{"compound": "(001) Nb6Mo5Pt surface", "space_group": "Immm", "system": "6.8 Å thick film", "method": "HSE12", "WF [eV]": 4.76}
{"compound": "LiMnF4", "space_group": "P21/c", "method": "LDA+U", "highest spin moment of any atom [Bohr magnetons]": 3.743}
{"compound": "Sr5Cu3", "space_group": "Fmmm", "system": "Pd_Cu defect (8-fold site), 1 in every 12 substituted", "method": "r2SCAN", "D(E) averaged from about 0.4 eV below to about 0.4 eV above E_F [states/eV per atom]": 0.646}
{"compound": "GdPdBi", "system": "slab cut parallel to the (110) plane, thickness ~12 Å, Y replacing the outermost Gd atoms", "method": "HSE06", "net magnetic moment μ [μ_B/atom]": 1.40}
{"compound": "Ba3Ag2Sn2", "system": "slab cut parallel to the (001) plane, thickness t ≈ 8 Å (ordered-cell indices), In substitution at the outermost Sn sites", "method": "r2SCAN", "WF [eV]": 2.57}
{"compound": "CdI2", "space_group": "R-3m", "system": "freestanding sheet, 4 monolayers", "method": "SCAN+rVV10", "ionization potential (IP) [eV]": 6.65}
{"compound": "ordered Ga0.6Al0.4P0.6Sb0.4", "space_group": "Imm2", "method": "SevenNet-0 (machine-learned potential)", "bulk modulus B [GPa]": 61}
{"compound": "Cu2CdSiS2Te2", "space_group": "Fmm2", "method": "PBEsol", "transverse sound velocity v_t of the polycrystalline aggregate [km s⁻¹]": 2.119, "θ_D from the mean sound velocity [K]": 250.1}
{"compound": "MnHfF6", "space_group": "Fm-3m", "system": "Y_Hf defect, 1 in every 4 substituted", "method": "r²SCAN50", "remark": "doubtful: the run may have ended in a false, metastable or unconverged electronic or spin state", "calculated widest DOS gap near the Fermi level E_F [eV]": 6.356}
{"compound": "NaGdSe2", "space_group": "R-3m", "method": "PBEsol", "net magnetic moment μ [μ_B/atom]": 1.75}
{"compound": "(010) CuAlSeTe surface", "space_group": "Cc", "system": "4.1 Å thick film", "method": "r2SCAN", "electron affinity [eV]": 3.26}
{"compound": "Ba2TiSnO6", "space_group": "Fm-3m", "method": "WC", "cell volume per atom [Å^3/atom]": 13.4}
{"compound": "Zr2VAl3", "space_group": "R-3m", "system": "neutral Vac_V defect, 24-site supercell", "method": "HSE06", "D(E) averaged from about 0.4 eV below to about 0.4 eV above E_F [states/eV per atom]": 0.580}
{"compound": "(100) Pt2AgGa2 surface", "space_group": "P4/mbm", "system": "11.1 Å thick film", "method": "TASK", "WF [eV]": 4.66}
{"compound": "Ni4Cu3Al7", "space_group": "Amm2", "method": "PBEsol", "bulk modulus B [GPa]": 156}
{"compound": "MoRu6Al5", "space_group": "Immm", "system": "(001) surface, 6.3 Å film", "method": "PBEsol", "specific surface energy [J m-2]": 2.51}